crystal, space group, case, functional, surface energy per unit area [J/m²]
CdSbAs, Pna21, (010) surface, r2SCAN meta-GGA, 0.45
Ta2WSb, P42/mmc, (221) surface, r2SCAN+rVV10, 2.41